DFT results

crystal  symmetry  case  functional  remark  result
SrNi$_{2}$Ge$_{2}$(101) slab  I4/mmm  7.6 Å film  HSE06  -  density of states N(E) averaged over approximately E$_{F}$ ± 0.2 eV 0.423 states/eV per atom
Ta$_{8}$W(100) slab  I4/mmm  9.8 Å film  r²SCAN  -  density of states N(E) averaged over approximately E$_{F}$ ± 0.2 eV 0.866 states/eV per atom
UCrO$_{4}$(001) slab  P2$_{1}$/c  8.0 Å film  PBEsol  doubtful  density of states N(E) averaged over approximately E$_{F}$ ± 0.2 eV 0.708 states/eV per atom; near-E$_{F}$ spin polarization 99.96 %
SrMgZn  -  (001) film, about 8 Å thick (on the ordered crystal's own axes), with Eu for the outermost Sr  LDA+U  -  density of states N(E) averaged over approximately E$_{F}$ ± 0.2 eV 0.757 states/eV per atom; near-E$_{F}$ spin polarization -2.34 %; largest atomic spin magnetic moment 6.789 μ_B
Ti$_{2}$Nb$_{2}$CN$_{3}$  P4mm  -  N12  -  density of states N(E) averaged over approximately E$_{F}$ ± 0.2 eV 0.440 states/eV per atom
MoRh4Pt4  I4/mmm  (100) surface, 16.3 Å film  r²SCAN  -  density of states N(E) averaged over approximately E$_{F}$ ± 0.2 eV 1.129 states/eV per atom
NbPtSi(010) slab  Pnma  9.5 Å film  PBEsol  -  density of states N(E) averaged over approximately E$_{F}$ ± 0.2 eV 0.720 states/eV per atom
La$_{4}$Ag$_{3}$Sn(100) slab  I4/mmm  8.1 Å film  HSE06  -  density of states N(E) averaged over approximately E$_{F}$ ± 0.2 eV 0.756 states/eV per atom
Ta$_{3}$NbN$_{4}$(100) slab  Imm2  7.3 Å film  PBEsol  -  density of states N(E) averaged over approximately E$_{F}$ ± 0.2 eV 0.517 states/eV per atom
Hf$_{3}$ZrCN$_{2}$(11-20) slab  R3m  6.4 Å film  PBEsol  -  density of states N(E) averaged over approximately E$_{F}$ ± 0.2 eV 0.642 states/eV per atom
LaGe  Cmcm  (100) surface, 9.1 Å film  HISS  -  density of states N(E) averaged over approximately E$_{F}$ ± 0.2 eV 0.629 states/eV per atom
LaAg$_{4}$Al$_{2}$  -  slab cut parallel to the (100) plane, about 10 Å thick (on the ordered crystal's own axes), with Au for the outermost Ag  HSE06  doubtful  density of states N(E) averaged over approximately E$_{F}$ ± 0.2 eV 0.396 states/eV per atom